DFT results

At the r2SCAN+rVV10 level, Al(NMe2)3 adsorbed on bare anatase TiO2(101) (intact molecule, surface coverage 0.86 nm^-2) (remark: the gap nearly closes, so it's sensitive to the cell and method; at best metastable, as a reacted form is lower in r2SCAN+rVV10) shows a shortest bond from adsorbate N to surface Ti of 2.12 Å, a shortest bond from adsorbate Al to surface O of 1.93 Å, a largest change in Al-N bond length on adsorption of 0.273 Å and a largest change in C-N bond length on adsorption of 0.028 Å.
At the r2SCAN molecular dynamics level, one impact of a neutral 25 eV Ar atom on SiO2 (amorphous, 1.4 free OH/nm²) (target at 0 K, bombarded at normal incidence, line of incidence 0.34 Å from O (0.6 Å below the surface) and 1.46 Å from Si (1.2 Å below), depth zero at the highest host atom, negative on the vacuum side) (remark: the total energy wasn't well conserved; one trajectory, not a mean; a learned potential made the glass) shows a gain in potential energy (at 1.2 fs) of -0.02 eV, a gain in potential energy (at 7.1 fs) of 0.16 eV, a gain in potential energy (at 13.1 fs) of 1.96 eV, a gain in potential energy (at 19.8 fs) of 8.48 eV, a gain in potential energy (at 21.3 fs) of 8.94 eV and a gain in potential energy (at 32 fs) of 9.89 eV.
According to LDA, an antiparallel HfS2 homobilayer switching from AbC AcB to AbC BaC stacking by interlayer sliding (anion sites in capitals, lowest plane first, at a biaxial strain of +4%) (remark: the same calculation in r2SCAN+rVV10 missed its lab check) has a width of a shear domain wall (Frenkel-Kontorova model) of 4.78 nm.
According to rev-vdW-DF2 on r2SCAN+rVV10 geometries, the reaction Si-O + HF → Si-F + H-O of one molecule with one Si-O bond in organosilicate glass (SiCOH) with one methyl group to each Si (modelled as Si22C22O33H66) (mean over 3 typical bonds) (remark: the same calculation in r2SCAN+rVV10 missed its lab check on reaction energies; the glass is a bond-switching model) has a reaction energy (from the free gas and the empty glass, negative if favourable) of -0.31 eV.
According to DD-PBE0 on r2SCAN geometries, an extra Li atom in hydrogenated amorphous silicon carbonitride (SiCN:H) with 39% H (mean over cells' lowest sites) (remark: not checked against measurements; the glass is a bond-switching model; charge or spin leaves the guest in some cells) has a transition level above valence band (+1/0) of 4.02 eV.
According to r2SCAN+rVV10, the reaction Et2S → C2H5S* + C2H5* (Et2S = diethyl sulfide) on bare Mo(110) surface (1.12 nm² surface unit cell) (remark: this method missed its lab check on barriers) has an activation barrier (from the adsorbed state) of 0.75 eV and a transition-state energy (relative to the separated reactants) of -1.60 eV.
According to transition-state theory on optB88-vdW//r2SCAN+rVV10, the reaction Ru(cymene)(chd) → Ru(cymene)* + chd (Ru(cymene)(chd) = (1,3-cyclohexadiene)(p-cymene)ruthenium) on amorphous WO3 with 4.1 OH per nm² (a model of tungsten's native oxide) (1.46 nm² cell, gas at 10 Pa) (remark: r2SCAN+rVV10 missed its lab check on sticking probabilities; a lower path may exist; an electron probably moves on adsorption; an upper limit; from a constrained structure, not a true saddle; one patch of a glass that a learned potential made; the adsorbed molecule is an ion; with estimated vibrations) has a Arrhenius activation energy of the reaction from the adsorbed state (250 °C) of 1.74 eV and a log10 of the rate constant of the reaction from the adsorbed state in s⁻¹ (250 °C) of -3.2.
According to RPBE//r2SCAN+rVV10, Si0.5Ge0.5(100), with OH on each dimer's Si and H on its Ge, on alternate sides of the row, after replacing 2.4 OH per nm² by F (1.23 nm² cell) (remark: one random arrangement of the alloy; r2SCAN+rVV10 missed its lab check on level shifts) has a shift of the vacuum level from the unmodified surface (against the potential deep in the slab) of 0.67 eV.